| crystal | symmetry | system | theory | ionization energy [eV] |
|---|---|---|---|---|
| AcOH (10-10) | R-3m, No. 166 | 3.6 Å thick | HSE06 | 5.47 |
| BiGa2SbO8 (010) | Cmmm, No. 65 | 10.0 Å thick | N12 | 7.54 |
| ZnAgAsO4 (100) | I-4, No. 82 | 12.4 Å thick | HISS+SOC | 8.35 |
| ZnLiNaO2 (100) | C2/m, No. 12 | 5.3 Å thick | PBEsol | 3.90 |
| In2PAs (100) | Pmn21, No. 31 | 10.6 Å thick | LDA | 5.11 |
| PtY2Si (010) | Amm2, No. 38 | 4.0 Å thick | TASK | 1.26 |
| SnCdK2S4 (100) | I-42m, No. 121 | 15.4 Å thick | HSE12s | 6.82 |
| PbF3 (001) | Fm-3m, No. 225 | 9.0 Å thick | r2SCAN+rVV10+SOC | 8.53 |